Calculated properties

β-tungsten monoboride (uniaxial strain ∥ [010]: -1.2%) was studied in PET-OMat-S (machine-learned potential) (remark: without LO-TO splitting), where its maximum zone-center phonon frequency (no LO-TO splitting) equals 593 cm^-1. Within r²SCAN+D4, Ca2Sr6N4Se (space group No. 160) (+1.6% isotropic strain within the (0001) plane) is found to have a theoretical minimum vertical band gap of 0.562 eV. Ti2ZnAl3 (space group R-3m) was studied in r²SCAN, where its mass density equals 4.337 g/cm3, its mean nearest-neighbour distance equals 2.662 Å, its a-axis lattice constant equals 5.133 Å, its c equals 12.18 Å and its ⟨d⟩ from the Zn site to its 6 NNs equals 2.514 Å. Within WC, RhAgCs2Cl6 (space group No. 225) is found to have a mean atomic volume of 25.4 Å3/atom. When MgS (B1, Fm-3m) is measured, the refractive index is 2.271 (at 589 nm). When MgS (rock-salt, Fm-3m) is measured, the electronic permittivity is 5.11. Within r²SCAN+D4, MgS (magnesium monosulfide) (space group No. 160) is found to have a minimum optical phonon frequency ω_min at the Γ point (imaginary modes negative) of 78.67 cm^-1, a mean electronic dielectric constant ε_∞ of 3.763, a zero-frequency electronic refractive index (directional average) of 1.940 and a birefringence Δn (n_e − n_o) of 0.015. SnCdSeO6 (space group No. 149) was studied in r²SCAN, where its minimum optical phonon frequency ω_min at the Γ point (imaginary modes negative) equals 109.1 cm^-1. Within r²SCAN+D3(BJ)-ATM, GaNaCs2Br6 (space group No. 225) is found to have a low-frequency dielectric constant of 7.8. Nb2Hf (space group No. 65) was studied in PET-MAD-S 1.6 (machine-learned potential), where its E_form equals 0.06 eV per atom. CsRbK2Cl4 (space group P2/m) was studied in PBEsol, where its shear modulus (VRH average) equals 8.43 GPa, its modulus of elasticity (Hill average) equals 21.65 GPa, its Poisson's ratio (Voigt–Reuss–Hill average) equals 0.283, its isotropic aggregate V_P equals 3.235 km s⁻¹ and its speed of sound (shear waves, polycrystal) equals 1.779 km s⁻¹. Within RS-DDH, Sr2LiNa3O4 (space group No. 8) (+1% isotropic strain within the (100) plane) is found to have a theoretical band gap of 5.65 eV. InTiSb (space group No. 129) was studied in r²SCAN+SOC, where its E_form equals -0.22 eV per atom. HgPdYGe2 (space group No. 119) (constrained to the YPdZnGe2 lattice) was studied in r²SCAN, where its mean nearest-neighbour distance equals 2.569 Å and its ⟨d⟩ from the Hg site to its 4 NNs equals 2.552 Å.